[the study of a defect (r2SCAN, against HSE06's band edges)] Sc3RhO6 (R-3), interstitial Rh: energy of formation of the defect with the Fermi energy at the gap centre, in the growth limit that favours it = 5.16 eV, interstitial formation energy at mid-gap (elemental reference) = 5.16 eV, formation energy of the defect on its preferred site (Fermi level at midgap, most favourable chemical potentials) = 5.16 eV
[the study of a defect (r2SCAN+rVV10, against HSE06's band edges)] As3Ba3OTa (Pnma), vanadium atom occupying a tantalum lattice site: energy of formation of the defect with the Fermi energy at the gap centre, in the growth limit that favours it = -0.05 eV, formation energy of the defect on its preferred site (Fermi level at midgap, most favourable chemical potentials) = -0.05 eV
[the study of a defect (r2SCAN+rVV10, against HSE06's band edges, with one trapped carrier's self-interaction removed)] α-PtO2 (P-3m1), Sb on Pt's site: energy of formation of the defect with the Fermi energy at the gap centre, in the growth limit that favours it = 0.48 eV
[the study of a defect (r2SCAN+rVV10, against HSE06's band edges)] As4In2MgSn (I-42m), nickel atom occupying a tin lattice site: energy of formation of the defect with the Fermi energy at the gap centre, in the growth limit that favours it = 2.45 eV
[the study of a defect (r2SCAN+rVV10, against HSE06's band edges)] Ag2CdSiSe3S (Cm), Zn on Si's site: energy of formation of the defect with the Fermi energy at the gap centre, in the growth limit that favours it = 1.16 eV
[the study of a defect (r2SCAN+rVV10, against HSE06's band edges)] CdCu2GeSe2Te2 (C2), silver at an interstitial site: energy of formation of the defect with the Fermi energy at the gap centre, in the growth limit that favours it = 1.03 eV, interstitial formation energy at mid-gap (elemental reference) = 0.98 eV
[the study of a defect (r2SCAN, against HSE06's band edges)] Zn4SeS3 (R3m), interstitial Cl: energy of formation of the defect with the Fermi energy at the gap centre, in the growth limit that favours it = 3.41 eV, interstitial formation energy at mid-gap (elemental reference) = 2.19 eV
[the study of a defect (r2SCAN, against HSE06's band edges, with one trapped carrier's self-interaction removed)] O25Ta9V (I-4), germanium atom occupying a vanadium lattice site: energy of formation of the defect with the Fermi energy at the gap centre, in the growth limit that favours it = 0.35 eV